First-principles data

The (11-20) surface of CaP (space group P-62m) (ending in 2 Ca over Ca and 6 P, from the bulk band edges) was studied in HSE06 (remark: The ionisation energy lies outside the usual range, so it may be wrong), where its electron affinity (EA) equals 1.25 eV.